scalar-relativistic r2SCAN run on two-atom system of uncharged Al and La in free space, lowest state identified, spin-unrestricted SCF finished: excess of α over β electrons at an interatomic distance of 2.2 Å = 0.00, excess of α over β electrons at an interatomic distance of 2.4 Å = 4